Calculations on LaCuPdSb2 (space group Cmme) with HSE06 yield an electronic DOS in a window of about ±0.4 eV centered on the Fermi energy of 0.305 states/eV per atom.

Calculations on MoCoRhCu (space group I-4m2) with LDA yield an electronic DOS in a window of about ±0.4 eV centered on the Fermi energy of 0.772 states/eV per atom.

Calculations on a neutral Si_Rh center in SrRh4Si3 (space group P4/mmm) (32-atom cell) with HSE06 yield an electronic DOS in a window of about ±0.4 eV centered on the Fermi energy of 0.283 states/eV per atom.

With r2SCAN+SOC, we obtain for W substituting for V (next to 4 Al and 8 V) in V5Al3 (space group C2/m) (1 in 20) an electronic DOS in a window of about ±0.4 eV centered on the Fermi energy of 0.772 states/eV per atom.

Calculations on In substituting for Al (3-fold site) in IrAl3 (space group P63/mmc) (1.85% In) with HSE06 (remark: doubtful: the cells may differ in a second way, such as a distortion that only some of them made, so their differences needn't come from the stated change) yield an electronic DOS in a window of about ±0.4 eV centered on the Fermi energy of 0.150 states/eV per atom.

With r²SCAN, we obtain for a Mo_Zr center in Sc2ZrN3 (space group P-3m1) (1 in 4) an electronic DOS in a window of about ±0.4 eV centered on the Fermi energy of 0.217 states/eV per atom.

Calculations on Hf3CuGa3 (space group C2/m) with HSE06 yield an electronic DOS in a window of about ±0.4 eV centered on the Fermi energy of 0.441 states/eV per atom.

With PBEsol, we obtain for a neutral O interstitial in Pd2Cu3 (space group C2/m) (30-atom cell) an electronic DOS in a window of about ±0.4 eV centered on the Fermi energy of 0.496 states/eV per atom.

Calculations on hexagonal Laves phase YOs2 with rSCAN yield an electronic DOS in a window of about ±0.4 eV centered on the Fermi energy of 0.865 states/eV per atom.

Calculations on La3PdCu3 (space group C2) with HSE12s yield an electronic DOS in a window of about ±0.4 eV centered on the Fermi energy of 0.701 states/eV per atom.

With GAM, we obtain for a Sn_Al center (next to 6 Ni) in Pt2Ni2Cu2Al9 (space group P-3m1) (1 in 27) an electronic DOS in a window of about ±0.4 eV centered on the Fermi energy of 0.241 states/eV per atom.

Calculations on CaRhAsF (space group P4/nmm) with r2SCAN+SOC yield an electronic DOS in a window of about ±0.4 eV centered on the Fermi energy of 0.449 states/eV per atom.

With HSE06, we obtain for a Ge_Ga center (next to 8 Ga, 2 La and 2 Sc) in LaScGa6 (space group P4/mmm) (1 in 24) an electronic DOS in a window of about ±0.4 eV centered on the Fermi energy of 0.354 states/eV per atom.

Calculations on an Y_V center in CV2 (space group P-3m1) (1 in 18) with r²SCAN yield an electronic DOS in a window of about ±0.4 eV centered on the Fermi energy of 0.610 states/eV per atom.

With PBEsol, we obtain for a neutral V_Al center (next to 4 Al, 2 Cu, 6 Ni and 2 Ti) in TiNi2CuAl2 (space group Amm2) (24-atom cell) an electronic DOS in a window of about ±0.4 eV centered on the Fermi energy of 0.648 states/eV per atom.

Calculations on Pd2Ag5 (space group C2/m) with optB88-vdW yield an electronic DOS in a window of about ±0.4 eV centered on the Fermi energy of 0.283 states/eV per atom.

With GAM, we obtain for Mg4Y5Ag (space group P4/mmm) an electronic DOS in a window of about ±0.4 eV centered on the Fermi energy of 1.040 states/eV per atom.

With r²SCAN, we obtain for Zr2InGa2 (space group P4/mbm) an electronic DOS in a window of about ±0.4 eV centered on the Fermi energy of 0.447 states/eV per atom.

Calculations on a neutral O interstitial in VPt14Zn (space group P4/mmm) (32-atom cell) with TASK yield an electronic DOS in a window of about ±0.4 eV centered on the Fermi energy of 0.919 states/eV per atom.

Calculations on a Pt_Ni center (next to 3 Ge) in La2Ni2GeSi (space group P-6m2) (1 in 8) with BLYP yield an electronic DOS in a window of about ±0.4 eV centered on the Fermi energy of 0.885 states/eV per atom.

With optPBE-vdW, we obtain for a neutral Co_Pt center (site 2 of 5) in MoCoPt14 (space group P4/mmm) (32-atom cell) an electronic DOS in a window of about ±0.4 eV centered on the Fermi energy of 1.280 states/eV per atom, a spin polarisation near the Fermi level of -16.09 %, a net spin magnetization integrated over the cell of 9.11 μB and a maximum spin magnetic moment on a single atom of 2.027 μB.

With HISS, we obtain for CoPd3Ni3 (space group Imm2) (remark: doubtful: the cells may be in different spin or electronic states, so their differences needn't come from the stated change) an electronic DOS in a window of about ±0.4 eV centered on the Fermi energy of 0.268 states/eV per atom and a spin polarisation near the Fermi level of -25.34 %.

Calculations on a Zn_Pd center (site 2 of 3) in Hf3Pd5 (space group P4/mmm) (1 in 20) with r²SCAN yield an electronic DOS in a window of about ±0.4 eV centered on the Fermi energy of 0.495 states/eV per atom.

Calculations on a neutral V_Y center (11-fold site) in Y6AlSb2 (space group P-62m) (27-atom cell) with r2SCAN+SOC yield an electronic DOS in a window of about ±0.4 eV centered on the Fermi energy of 1.144 states/eV per atom.